orthorhombic Ti2CSi (Imm2, no. 44) / DFT (r2SCAN) / energy of formation: -0.50 eV/atom
BaZrP2 (R-3m) / OFR2 / energy of formation: -1.29 eV/atom
hexagonal HfZnIn (P63/mmc, no. 194) / r²SCAN+SOC / energy of formation: -0.22 eV/atom
orthorhombic Ba2Mg2SeS3 (Pmm2, no. 25) / DFT-PBEsol / energy of formation: -1.78 eV/atom
trigonal HgAlSCl (P3m1, no. 156) / r²SCAN+D3(BJ) / energy of formation: -1.10 eV/atom
orthorhombic YSc2AlN4 (Pmmm, no. 47) / DFT (r2SCAN) / energy of formation: -1.80 eV/atom
Tl3TeCl (C2/m) / r²SCAN+SOC (remark: doubtful: it includes the strain energy of another functional's geometry) / energy of formation: -0.55 eV/atom
Ba2SeS2 (C2/m) / r²SCAN+D4 / energy of formation: -1.95 eV/atom
orthorhombic Ba2Zn4Al2SiGe (Amm2, no. 38) / vdW-DF3-opt2 / energy of formation: -0.34 eV/atom
cubic KCaCoH6 (F-43m, no. 216) / DFT (r2SCAN) / energy of formation: -0.43 eV/atom
orthorhombic Pb2ZnSSe2 (Imm2, no. 44) / MACE-MPA-0 (machine-learned potential) / energy of formation: -0.45 eV/atom
Mg2Cd2ZnTe5 (Imm2) / optB86b-vdW (remark: doubtful: it includes the strain energy of another functional's geometry) / energy of formation: -0.57 eV/atom
hexagonal RbLuO2 (P63/mmc, no. 194) / DFT-PBEsol / energy of formation: -2.75 eV/atom
cubic VMg3Se4 (P-43m, no. 215) / DFT-PBEsol / energy of formation: -0.79 eV/atom
orthorhombic Hf2Nb2CN2 (Imm2, no. 44) / DFT (r2SCAN) / energy of formation: -1.19 eV/atom
rhombohedral ordered CdS0.8Se0.2 (R3m, no. 160) / hybrid DFT (HSE06) / energy of formation: -0.78 eV/atom